Calculated properties

CoSi2 thermal ALD (Co(TMEDA)Cl2 → SiH3N(CH3)2) on Co/Si-terminated CoSi2(110), doses: 10 Pa for 2 s then 100 Pa for 10 s, with 5 s purges, tmeda: tetramethylethylenediamine; a mean-field microkinetic model on RPBE//rev-vdW-DF2 (worse than guessing on published processes) (remark: this model missed its lab check; growth from the precursor alone may be false; the model has no sink for the precursor's carbon, so any that stays limits growth; some by-products' volatility is assumed; no growth of CoSi2, with solid C favoured; that may be false, as this functional puts deposition too far uphill); net Co growth per cycle (300 °C): 0.00 atoms/nm²; net Si growth per cycle (300 °C): 0.0068 atoms/nm²; net Co growth per cycle (400 °C): 0.00 atoms/nm²; net Si growth per cycle (400 °C): 0.0089 atoms/nm²